We ran scalar-relativistic r²SCAN on a single gas-phase pair of neutral B and Cs atoms (energetically most favorable electronic state identified) and found that its splitting between the two lowest-energy electron configurations found (R = 1 Å) is 0.05 eV, its splitting between the two lowest-energy electron configurations found (R = 1.1 Å) is 0.35 eV, its splitting between the two lowest-energy electron configurations found (R = 1.2 Å) is 0.46 eV, its splitting between the two lowest-energy electron configurations found (R = 1.3 Å) is 0.52 eV, its splitting between the two lowest-energy electron configurations found (R = 1.4 Å) is 0.60 eV and its splitting between the two lowest-energy electron configurations found (R = 1.5 Å) is 0.78 eV.
We ran r²SCAN on c-Si (Fd-3m) containing 1.5×10²¹ Tl atoms per cm³ on lattice sites (3.12 at.%) (periodically repeated neutral dopants, lattice constants fixed at the undoped r2SCAN values, no SOC) (remark: not checked against measurements) and found that its Fermi level position below the valence band maximum is 0.343 eV and its distance of the Fermi level below the bottom of the conduction band is 0.870 eV.
When c-SiSiSi/Rh(211) is calculated with rev-vdW-DF2 (remark: this method missed its lab check; an adsorbate's atoms are at most weakly bonded to each other; some starts fell apart, so it may be short-lived), the E_f (vs. SiH4(g), H2(g)) is -3.34 eV.
When (1,3-cyclohexadiene)(p-cymene)ruthenium adsorbed on a full inhibitor layer of bis(dimethylamino)dimethylsilane (bound by SiMe2(NMe2)2 + H* → SiC4H12N* + C2H7N; 0.7 per nm²) on methylated amorphous SiO2 (a model of SiOCH), with 2.8 Si-CH3 and 1.4 OH per nm² (1.45 nm² cell) is calculated with transition-state theory on HSE06-D3(BJ)//r²SCAN+rVV10 (remark: not checked against measurements; one patch of a glass that a learned potential made; the slab may have a lower form; with estimated vibrations), the activation energy for molecular desorption from the Arrhenius equation at 250 °C is 0.82 eV, the log10 of the rate constant for non-dissociative desorption in s⁻¹ at 150 °C is 9.1, the log10 of the rate constant for non-dissociative desorption in s⁻¹ at 250 °C is 11.0 and the log10 of the rate constant for non-dissociative desorption in s⁻¹ at 350 °C is 12.2.
When the etch reaction NiCl2(s) + CH3COOH(g) → NiCl(CH3COO)(g) + HCl(g) of solid NiCl2 in R-3m is calculated with ωB97M-V//r²SCAN+rVV10 (remark: only r2SCAN+rVV10 has a lab check's verdict), the overall reaction energy per atom removed is 2.73 eV.
When the decomposition of chemisorbed or physisorbed NH2 to surface-bound NH and H on Al/Co-terminated CoAl(110) is calculated with rev-vdW-DF2, the d(N–H) at the transition state for the bond being cleaved is 1.41 angstrom, the abs(ν_imag) at the TS, rigid slab is 1012 cm^-1, the net Bader charge of the adsorbate at the transition state is -0.89 e and the E_ZPE(TS) − E_ZPE(IS) is -0.17 eV.
When the gas-phase dissociation BF(OH2) → B(OH2) + F is calculated with CCSD(T)//ωB97X-D3(BJ) (remark: not checked against measurements; the neutral has a lower form), the 0 K bond dissociation energy is 7.65 eV.
When the etch step (*N)2(*NH)GeF + HCl(g) → (*N)2GeClF···*NH2 (HCl adding across the Ge-N back bond (to *NH); Ge in place of the reacting Si atom) on NH2/NH-terminated β-Si3N4(0001) (6.0 NH2/nm², 6.0 NH/nm²) (cell area 1.50 nm²) is calculated with HSE06-D3(BJ)//r²SCAN+rVV10 with a CCSD(T) cluster correction (remark: r2SCAN+rVV10 missed its lab check on barriers; a higher saddle may lie on the way), the ΔE‡ measured from the separated reactants is 0.45 eV and the reverse activation barrier measured from an intermediate state is 0.93 eV.
We ran optB88-vdW//rev-vdW-DF2 on the reaction AlI3* → AlI2* + I* on Al-terminated Al3Ta(110) (remark: this method puts whole depositions too far uphill) and found that its surface reaction energy ΔE, each adsorbate in its own cell is 0.24 eV.
We ran LAK + Boltzmann transport with a constant relaxation time on orthorhombic Zr3As2 in Pnma, #62 (r²SCAN geometry, b < c < a setting) (remark: the same calculation in r2SCAN missed its lab check on Hall coefficients for a constant mean free path; a component's sign depends on the scattering that is assumed) and found that its ordinary Hall coefficient R_0 at 295 K in a weak field parallel to a (negative for electron-like carriers) is -6.55 ×10⁻¹⁰ m³/C, its normal Hall coefficient at 295 K (low field along b, negative for n-type conduction) is -36.0 ×10⁻¹⁰ m³/C, its R_H (ordinary, B → 0, B ∥ c, T = 295 K, negative if electron-like) is 5.74 ×10⁻¹⁰ m³/C and its direction-averaged ordinary low-field Hall coefficient R_H at 295 K (negative for electrons) is -12.3 ×10⁻¹⁰ m³/C.
We ran HSE06 on wurtzite AlN with Li on 2.08% of the cation sites and Ti on 4.17% of the cation sites (stress-free, one quasi-random Al45Ti2LiN48 cell) (remark: the same calculation in r2SCAN+rVV10 missed its lab check) and found that its high-frequency relative permittivity ε_∞ perpendicular to c is 4.28 and its extraordinary component of the high-frequency dielectric tensor, E ∥ c is 4.50.
We ran r²SCAN-D4//ωB97X-D3(BJ) on the gas-phase dissociative ionization e⁻ + GeMe2(OMe) → GeMe2 + OCH3⁺ (rearranged) + 2 e⁻ (remark: not checked against measurements; a structure keeps a stray imaginary mode) and found that its thermochemical threshold at 0 K is 10.13 eV.